Calculated properties

Calculations on a fluorine–vacancy defect pair ($\mathrm{F_{O}}$–$\mathrm{V_{Si}}$) in low quartz (SiO$_{2}$) (charge -3) with r2SCAN (remark: such values missed their lab check; an unsure alignment) yield an initial-state O 1s binding-energy shift from the perfect crystal (one atom 0.8 Å from the defect's centre) of -2.47 eV, an initial-state O 1s binding-energy shift from the perfect crystal (one atom 2.0 Å from the defect's centre) of -2.38 eV, an initial-state O 1s binding-energy shift from the perfect crystal (one atom 2.5 Å from the defect's centre) of -3.65 eV, an initial-state O 1s binding-energy shift from the perfect crystal (one atom 2.6 Å from the defect's centre) of -2.27 eV, an initial-state O 1s binding-energy shift from the perfect crystal (one atom 2.9 Å from the defect's centre) of -2.17 eV and an initial-state O 1s binding-energy shift from the perfect crystal (one atom 3.0 Å from the defect's centre, the lower in value of 2 sorts there) of -5.68 eV. Calculations on a vacancy of O next to interstitial H in HfZrO4 (Pc) (polar orthorhombic phase, Hf and Zr in alternate (001) planes, charge +1, on the O site with 2 Hf at 2.04 to 2.14 Å and 1 Zr at 2.17 Å) with r2SCAN (remark: such values missed their lab check; the H fills the vacancy) yield an initial-state O 1s binding-energy shift from the perfect crystal (one atom 3.1 Å from the defect's centre) of 0.17 eV, an initial-state O 1s binding-energy shift from the perfect crystal (one atom 3.4 Å from the defect's centre) of 0.14 eV, an initial-state O 1s binding-energy shift from the perfect crystal (mean over 2 atoms 4.2 Å from the defect's centre) of 0.29 eV and an initial-state O 1s binding-energy shift from the perfect crystal (one atom 4.3 Å from the defect's centre) of 0.25 eV. Calculations on Si on Hf's site next to interstitial N in monoclinic HfO2 (P21/c) (charge +1) with r2SCAN (remark: such values missed their lab check) yield an initial-state O 1s binding-energy shift from the perfect crystal (one atom 3.9 Å from the defect's centre) of 0.05 eV, an initial-state O 1s binding-energy shift from the perfect crystal (one atom 4.0 Å from the defect's centre) of 0.20 eV and an initial-state O 1s binding-energy shift from the perfect crystal (one atom 4.3 Å from the defect's centre) of 0.44 eV. With r2SCAN, we obtain for C on O's site in alpha-Al2O3 (R-3c) (charge +2) (remark: such values missed their lab check) an initial-state O 1s binding-energy shift from the perfect crystal (one atom 2.8 Å from the defect's centre, the highest in value of 3 sorts there) of 1.12 eV, an initial-state O 1s binding-energy shift from the perfect crystal (one atom 2.9 Å from the defect's centre, the lower in value of 2 sorts there) of 0.69 eV, an initial-state O 1s binding-energy shift from the perfect crystal (one atom 2.9 Å from the defect's centre, the higher in value of 2 sorts there) of 0.80 eV, an initial-state O 1s binding-energy shift from the perfect crystal (one atom 3.2 Å from the defect's centre) of 0.84 eV, an initial-state O 1s binding-energy shift from the perfect crystal (one atom 3.7 Å from the defect's centre) of 1.01 eV and an initial-state O 1s binding-energy shift from the perfect crystal (one atom 4.3 Å from the defect's centre) of 0.99 eV. With r2SCAN, we obtain for C on O's site next to a vacancy of O in monoclinic ZrO2 (P21/c) (charge -2, on the O site with 4 Zr at 2.15 to 2.27 Å) (remark: such values missed their lab check) an initial-state O 1s binding-energy shift from the perfect crystal (one atom 2.8 Å from the defect's centre) of -0.33 eV, an initial-state O 1s binding-energy shift from the perfect crystal (one atom 2.9 Å from the defect's centre, the lower in value of 2 sorts there) of -0.58 eV, an initial-state O 1s binding-energy shift from the perfect crystal (one atom 2.9 Å from the defect's centre, the higher in value of 2 sorts there) of -0.28 eV, an initial-state O 1s binding-energy shift from the perfect crystal (one atom 3.0 Å from the defect's centre, the lower in value of 2 sorts there) of -0.37 eV, an initial-state O 1s binding-energy shift from the perfect crystal (one atom 3.0 Å from the defect's centre, the higher in value of 2 sorts there) of -0.17 eV and an initial-state O 1s binding-energy shift from the perfect crystal (one atom 3.2 Å from the defect's centre) of -0.39 eV. With r2SCAN, we obtain for an aluminum–fluorine defect pair ($\mathrm{Al_{Ga}}$–$\mathrm{F_{O}}$) in monoclinic ZnGaInO$_{4}$ (P2/m, monoclinic) (Ga and Zn ordered in rows, charge +1, on the O site with 1 Ga at 1.94 Å and 3 In at 2.21 to 2.23 Å) (remark: such values missed their lab check) an initial-state O 1s binding-energy shift from the perfect crystal (mean over 2 atoms 2.0 Å from the defect's centre) of 0.10 eV, an initial-state O 1s binding-energy shift from the perfect crystal (one atom 2.1 Å from the defect's centre) of -0.01 eV, an initial-state O 1s binding-energy shift from the perfect crystal (one atom 2.9 Å from the defect's centre) of 0.53 eV, an initial-state O 1s binding-energy shift from the perfect crystal (mean over 2 atoms 3.7 Å from the defect's centre) of 0.53 eV and an initial-state O 1s binding-energy shift from the perfect crystal (one atom 3.8 Å from the defect's centre) of 0.49 eV. With r2SCAN, we obtain for a tungsten–oxygen defect pair ($\mathrm{W_{In}}$–$\mathrm{O_{i}}$) in bixbyite In$_{2}$O$_{3}$ (Ia-3, cubic) (charge +1, on the In site with 6 O at 2.13 to 2.23 Å) (remark: such values missed their lab check) an initial-state O 1s binding-energy shift from the perfect crystal (one atom 0.9 Å from the defect's centre) of 0.45 eV, an initial-state O 1s binding-energy shift from the perfect crystal (one atom 2.0 Å from the defect's centre, the lower in value of 2 sorts there) of 0.45 eV, an initial-state O 1s binding-energy shift from the perfect crystal (one atom 2.0 Å from the defect's centre, the higher in value of 2 sorts there) of 0.56 eV, an initial-state O 1s binding-energy shift from the perfect crystal (one atom 2.1 Å from the defect's centre) of 1.07 eV, an initial-state O 1s binding-energy shift from the perfect crystal (one atom 2.3 Å from the defect's centre) of 0.79 eV and an initial-state O 1s binding-energy shift from the perfect crystal (one atom 2.9 Å from the defect's centre) of 0.74 eV. With r2SCAN, we obtain for a zinc–vacancy defect pair ($\mathrm{Zn_{Sn}}$–$\mathrm{V_{O}}$) in rutile SnO$_{2}$ (charge 0) (remark: such values missed their lab check) an initial-state O 1s binding-energy shift from the perfect crystal (one atom 3.8 Å from the defect's centre) of 0.47 eV, an initial-state O 1s binding-energy shift from the perfect crystal (one atom 3.9 Å from the defect's centre) of 0.45 eV and an initial-state O 1s binding-energy shift from the perfect crystal (one atom 4.1 Å from the defect's centre) of 0.17 eV. With r2SCAN, we obtain for a carbon–vacancy defect pair ($\mathrm{C_{O}}$–$\mathrm{V_{O}}$) in monoclinic Ga$_{2}$O$_{3}$ (charge +2, on the O site with 4 Ga at 1.87 to 2.08 Å and the O site with 3 Ga at 1.84 to 1.94 Å) (remark: such values missed their lab check) an initial-state O 1s binding-energy shift from the perfect crystal (one atom 3.5 Å from the defect's centre) of 1.00 eV, an initial-state O 1s binding-energy shift from the perfect crystal (one atom 4.0 Å from the defect's centre) of 0.79 eV and an initial-state O 1s binding-energy shift from the perfect crystal (one atom 4.1 Å from the defect's centre) of 1.71 eV.